First-principles data

Crystal & System & Theory & a_iso(¹⁴N) [MHz] & Nitrogen-14 anisotropic hyperfine parameter (A∥ − a)/2 [MHz] & C_Q(¹⁴N) [MHz] & Integrated spin magnetization in the atom's Voronoi volume [electrons] \\
\hline
wurtzite AlN & C on the N site (CN), charge 0, spin 1/2, about Cs symmetry, nucleus: N with 4 Al at 1.89 to 1.92 Å, 3.01 Å from the atom with the most spin, mean of 2 alike & DD-PBE0 on HSE06 geometries & 5.49 & 2.72 & 0.24 & 0.049 \\